Ni$_3$RhSc$_2$Si$_4$ in P$\bar{4}$m2 by DFT-r2SCAN => ħω_p (intraband, unscreened) 4.55 eV, smallest principal Drude plasma energy ħω_p 4.14 eV, lowest volume plasmon energy E$_p$ 18.71 eV, solar absorptance α$_s$ (opaque) 45 %, light transmittance τ$_v$ of a 10 nm layer 29 %, hyperbolic window width 0.00 eV